First-principles data

compound	symmetry	system	method	remark	result
amorphous HfO2 with 6.7 OH per nm²	-	F atom (bonded to C, and to Hf of the surface) of intact adsorbed CF2, coverage 0.84 per nm²	r2SCAN ΔSCF on r2SCAN+rVV10 geometries	not checked against measurements; one small patch, and a learned potential made the glass; partly dissociated, with a bond stretched by over 18%; at best metastable, as a reacted form is lower; a bond of the surface opens	F 1s BE shift (reference: F attached to C in CF₂ vapor) -5.79 eV; initial-state component of the F 1s binding energy shift with respect to F bound to C in gaseous CF₂ -3.02 eV; final-state term of ΔBE(F 1s) vs. gas-phase CF₂ (reference F bonded to C) -2.77 eV
bare Mo(110)	-	F atom (bonded to Ta) of intact adsorbed TaF5, coverage 0.89 per nm²	PBEsol ΔSCF on r2SCAN+rVV10 geometries	not checked against measurements; partly dissociated, with a bond stretched by over 18%	ΔEB(F 1s) + Φ(adsorbate-free surface), relative to the average over 5 F bonded to Ta in gaseous TaF₅ -3.69 eV
pristine GaN(101̄0)	-	F atom (bonded to W, and to Ga of the surface; F-W 2.07 Å, F-surface Ga 1.98 Å) of intact adsorbed WF6, coverage 1.01 per nm²	HSE06 ΔSCF on r2SCAN+rVV10 geometries	not checked against measurements; partly dissociated, with a bond stretched by over 18%	F 1s BE shift (reference: F attached to W in WF₆ vapor) -2.95 eV
a-InGaZnO₄ with OH coverage of 6.9 nm⁻²	-	F atom (bonded to In of the surface; F-surface In 2.15 Å) of reacted ClF3 (split into ClF2O (with O from the slab, on In) and F (on In)), coverage 0.86 per nm²	HSE06 ΔSCF on r2SCAN+rVV10 geometries	not checked against measurements; one small patch, and a learned potential made the glass; the surface is metastable, as it has a lower form; other products may be lower	F 1s core-level shift vs. the mean of the 3 F atoms bonded to Cl in gas-phase ClF₃ -4.95 eV
fluorinated hexagonal (wurtzite) ZnO(101̄0) with a surface F density of 11.9 nm⁻²	-	F atom (bonded to 2 Zn of the surface) of reacted F2 (split into 2 × F (on Zn)), coverage 0.75 per nm²	r2SCAN ΔSCF on r2SCAN+rVV10 geometries	not checked against measurements; the surface is metastable, as it has a lower form; other products may be lower	ΔBE(F 1s) vs. F bonded to F in F₂(g) -5.30 eV; initial-state F 1s CLS vs F bonded to F in F₂(g) -2.03 eV; ΔBE_final-state(F 1s) relative to F bonded to F in F₂(g) -3.27 eV
bare α-Al2O3(0001)	-	F atom (bonded to C) of intact adsorbed CH2F2, coverage 0.73 per nm²	PBEsol ΔSCF on r2SCAN+rVV10 geometries	not checked against measurements	F 1s BE shift (reference: F attached to C in CH₂F₂ vapor) 0.12 eV
(0001) face of ruthenium with 25% of its hcp hollows filled by oxygen in a 2×2 superstructure	-	F atom (bonded to 2 Ru of the surface) of the adsorbed product of the step WF6 → WF5* + F*, coverage 0.99 per nm²	RPBE ΔSCF on r2SCAN+rVV10 geometries	not checked against measurements; the product may have lower forms	F 1s BE shift (after adding the work function of the surface without adsorbates, reference: F attached to W in WF₆ vapor) -5.28 eV
ordered Hf₀.₅Zr₀.₅O₂	Pc	Al–F complex (Al_{Hf}–F_{O}), polar orthorhombic phase, Hf and Zr in alternate (001) planes, charge -2, on the O site with 2 Hf at 2.04 to 2.13 Å and 1 Zr at 2.17 Å, atom: F with 1 Al at 1.92 Å, 1 Hf at 2.37 Å and 1 Zr at 2.63 Å, part of the defect	HSE06 ΔSCF on r2SCAN geometries	such values missed their lab check, which had only other elements	ΔEB(F 1s) relative to F_O (q = +1) -1.29 eV
Cl-terminated Si₀.₅Ge₀.₅(100)-(2×1) (one Cl per dimer atom)	-	F atom (bonded to Si of the surface; F-surface Si 1.61 Å) of reacted F2 (split into 2 × F (on Si)), coverage 0.82 per nm²	PBEsol ΔSCF on r2SCAN+rVV10 geometries	not checked against measurements; one random arrangement of the alloy; other products may be lower	ΔBE(F 1s) vs. F bonded to F in F₂(g) -5.76 eV
pristine RuAl(110)	-	F atom (in C4F3; bonded to C; F-C 1.34 Å) of reacted hexafluorobutadiene (split into 3 × F (on Al and Ru) and C4F3 (on Al and Ru)), coverage 1.00 per nm²	RPBE ΔSCF on r2SCAN+rVV10 geometries	not checked against measurements; other products may be lower	EB(F 1s) plus adsorbate-free surface work function, minus EB of F bonded to C in gaseous C₄F₆ (F–C 1.35 Å) -2.72 eV
cubic Y₂O₃	Ia3̄	F–Ge complex (F_{O}–Ge_{Y}), charge 0, on the Y site with 6 O at 2.28 Å, atom: F with 3 Y at 2.25 to 2.42 Å and 2 O at 2.75 to 2.78 Å, part of the defect	HSE06 ΔSCF on r2SCAN geometries	such values missed their lab check, which had only other elements	ΔEB(F 1s) relative to F_O (q = +1) -1.08 eV
clean W(110) surface	-	F atom (bonded to H, and to W of the surface) of intact adsorbed HF, coverage 0.88 per nm²	PBEsol ΔSCF on r2SCAN+rVV10 geometries	not checked against measurements; at best metastable, as a reacted form is lower	F 1s BE shift (after adding the work function of the surface without adsorbates, reference: F attached to H in HF vapor) -3.21 eV
clean Ta(110) surface	-	F atom (in C4F2; bonded to C; F-C 1.38 Å) of reacted hexafluorobutadiene (split into 4 × F (on Ta) and C4F2 (on Ta)), coverage 0.81 per nm²	PBEsol ΔSCF on r2SCAN+rVV10 geometries	not checked against measurements; other products may be lower	EB(F 1s) plus adsorbate-free surface work function, minus EB of F bonded to C in gaseous C₄F₆ (F–C 1.31 Å) -4.56 eV
bare h-La₂O₃(0001)	-	F atom (bonded to 3 La of the surface; F-surface La 2.45 to 2.60 Å; one of 2 alike) of reacted NF3 (split into NO (with O from the slab, on La and O) and 3 × F (on La)), coverage 0.83 per nm²	HSE06 ΔSCF on r2SCAN+rVV10 geometries	not checked against measurements; other products may be lower; a little less sure, as it converged slowly	F 1s BE shift (reference: F attached to N in NF₃ vapor) -6.82 eV
clean Cu(111) surface	-	F atom (bonded to C; one of 3 alike) of intact adsorbed CF3I, coverage 1.14 per nm²	r2SCAN ΔSCF on r2SCAN+rVV10 geometries	not checked against measurements; a charge-transfer final state, so the main line may lie higher	F 1s BE shift (after adding the work function of the surface without adsorbates, reference: F attached to C in CF₃I vapor) -2.20 eV; F 1s BE shift due to final-state effects, referenced to F bound to C in CF₃I vapor (WF of the adsorbate-free surface added to the BE) -2.52 eV
amorphous Si₃N₄ surface with 4.3 NH₂ and 4.3 NH groups per nm²	-	F atom (in C4F5; bonded to C; F-C 1.31 Å; one of 2 alike) of reacted hexafluorobutadiene (split into C4F5 (on N) and F (on Si)), coverage 0.86 per nm²	PBEsol ΔSCF on r2SCAN+rVV10 geometries	not checked against measurements; one small patch, and a learned potential made the glass; the surface is metastable, as it has a lower form; other products may be lower	F 1s CLS relative to the F atom bonded to C in gas-phase C₄F₆, d(F–C) 1.31 Å -2.29 eV
Si(100)-2×1 surface saturated with H–Si–Si–NH₂ dimers, all oriented the same way within a row	-	F atom (bonded to Si; 1.6 Å above the adsorbate-free surface's top heavy atom) of intact adsorbed SiF4, coverage 0.85 per nm²	PBEsol ΔSCF on r2SCAN+rVV10 geometries	not checked against measurements	F 1s BE shift (reference: F attached to Si in SiF₄ vapor) -4.43 eV
4H-SiC	-	F–Ge complex (F_{C}–Ge_{Si}), 4H polytype, charge -1, on the C site with 4 Si at 1.88 to 1.90 Å and the Si site with 4 C at 1.88 to 1.89 Å, atom: F with 1 Si at 1.64 Å, part of the defect	r2SCAN ΔSCF	such values missed their lab check, which had only other elements	ΔEB(F 1s) relative to F_C (q = +1) -1.85 eV; F 1s initial-state CLS vs. F_C (q = +1) -1.90 eV; final-state screening term in ΔEB(F 1s) relative to F_C(q = +1) 0.05 eV
pristine TiN(100)	-	F atom (in F5W; bonded to W, and to Ti of the surface; one of 4 alike) of the adsorbed product of the step WF6 → WF5* + F*, coverage 0.86 per nm²	RPBE ΔSCF on r2SCAN+rVV10 geometries	not checked against measurements; the program warned about the relaxation's electronic state; the product may have lower forms	F 1s BE shift (after adding the work function of the surface without adsorbates, reference: F attached to W in WF₆ vapor) -5.47 eV
clean monoclinic ZrO₂(1̄11) slab	-	F atom (bonded to C; one of 5 alike) of intact adsorbed hexafluoroacetylacetone (enol), coverage 0.75 per nm²	PBEsol ΔSCF on r2SCAN+rVV10 geometries	not checked against measurements; at best metastable, as a reacted form is lower	F 1s binding energy shift with respect to F bonded to C in Hhfac vapor, average of 5 like atoms -1.40 eV
clean (001)-oriented C54 TiSi₂ surface	-	F atom (bonded to C, and to Ti of the surface; one of 2 alike) of intact adsorbed CF2, coverage 0.64 per nm²	r2SCAN ΔSCF on r2SCAN+rVV10 geometries	not checked against measurements; the thin slab distorts; the surface is metastable, as it has a lower form; at best metastable, as a reacted form is lower	F 1s BE shift (after adding the work function of the surface without adsorbates, reference: F attached to C in CF₂ vapor) -5.56 eV; F 1s BE shift, initial-state part (adsorbate-free surface WF added, reference: F bonded to C in gas-phase CF₂) -1.42 eV; F 1s BE shift due to final-state effects, referenced to F bound to C in CF₂ vapor (WF of the adsorbate-free surface added to the BE) -4.14 eV